DFT results

Calculations on Sc2In2Al2GaN7 (space group Cm) with r2SCAN meta-GGA yield a hole effective mass (harmonic mean over directions) of 0.978 m0.
Calculations on InSiTe3 (space group C2/m) with r2SCAN+D3(BJ)+SOC yield a hole effective mass (harmonic mean over directions) of 0.311 m0.
Calculations on ZnWN2 (space group P6_3/mmc) with mBEEF yield a hole effective mass (harmonic mean over directions) of 0.617 m0.
With DFT-LDA, we obtain for a sheet of SnPS3 (space group R-3) (1 layer) a hole effective mass (harmonic mean over directions) of 8.692 m0.